{"compound": "monoclinic potassium hexafluorozirconate", "space_group": "No. 15", "method": "r2SCAN meta-GGA", "high-frequency dielectric constant": 2.25, "minimum optical vibrational frequency [cm^-1]": 61, "maximum phonon frequency ω_max at Γ (with NAC) [cm^-1]": 565, "maximum refractive index n over all polarization directions": 1.52, "max. principal BEC of Zr [e]": 4.88}
{"compound": "trigonal Ag2 As2 Th1", "space_group": "No. 164", "method": "r2SCAN meta-GGA", "high-frequency dielectric constant": 15.39, "lowest zone-center optical phonon frequency [cm^-1]": 66, "maximum phonon frequency ω_max at Γ (with NAC) [cm^-1]": 196}
{"compound": "hexagonal cesium cadmium fluoride", "space_group": "No. 194", "method": "r2SCAN meta-GGA", "high-frequency dielectric constant": 2.26, "lowest zone-center optical phonon frequency [cm^-1]": 33, "maximum phonon frequency ω_max at Γ (with NAC) [cm^-1]": 514}
{"compound": "Ag2TeS3", "space_group": "Cc", "method": "r2SCAN meta-GGA", "high-frequency dielectric constant": 8.95}